First-principles data

BiMnO3 (R3) | r²SCAN+U | maximum local magnetic moment: 3.84 μB | volume magnetization μ0M: 0.75 T | absolute DOS spin polarization at EF: 100 % | energy of the lowest non-ferromagnetic order relative to the ferromagnetic state: 86 meV per magnetic atom [measured: BiMnO3 (monoclinic perovskite, C2): ordered moment 3.2 μB (for Mn, 20 K, neutron powder diffraction); BiMnO3 (perovskite): saturation moment per atom 0.72 μB]
cubic titanium chromium nitride Ti3CrN (No. 221) | DFT-r2SCAN | maximum local magnetic moment: 3.43 μB | volume magnetization μ0M: 0.46 T | absolute DOS spin polarization at EF: 27 % | energy of the lowest non-ferromagnetic order relative to the ferromagnetic state: 132 meV per magnetic atom